{"formula": "H-terminated Si(111) (one H per surface Si atom)", "case": "band of the bend of SiH bonded to three Si (10 modes per cell) at the reacting site before the step Si-H* + Hf(NEtMe)4 → Si-Hf(NEtMe)3* + HNEtMe, supercell cross-section 1.2 nm²", "xc": "DFT (PBEsol)", "harmonic wavenumber (intensity-weighted mean) [cm-1]": 591}